NiSn₁₇OSe₃₅ (Cm)
functional: r2SCAN+rVV10
net magnetic moment μ: 0.00 μB/atom

magnesium-doped CuGaO₂ with a dopant concentration of 10^20.63 cm⁻³, annealed at 775 °C after growth at 1100 °C, an anion share of 0.45, a copper share of 1 and a hydrogen partial pressure of 10^−2 bar
functional: r2SCAN
remark: hydrogen from H2 or its compound with the anion, whichever gives it the lower chemical potential
compensating charge density (log10 of the value in cm⁻³): 15.42

TlAsSe2 (P1)
functional: DFT (r2SCAN)
crystal density: 6.07 g/cm³
crystal binding energy relative to isolated atoms: 2.77 eV atom⁻¹

Y₃Cu₄Sn₄ (Immm)
functional: DFT (r2SCAN)
atomic volume: 20.6 Å^3/atom

BaMg₂F₆ (C2/m)
functional: DFT (r2SCAN)
atomic volume: 15.2 Å^3/atom

NaReN₂ (P6₃/mmc), (0001) facet
functional: DFT (r2SCAN)
surface formation energy: 1.24 J m⁻²

DyCo2RuB2 (Cmmm)
functional: DFT (r2SCAN)
ΔE_f: -0.46 eV atom⁻¹

ZnCl2 (P42/nmc), (001) surface
functional: band alignment in G0W0 (on r2SCAN's bands)
IP (G0W0): 9.84 eV
one-shot GW electron affinity at the most stable facet: 3.20 eV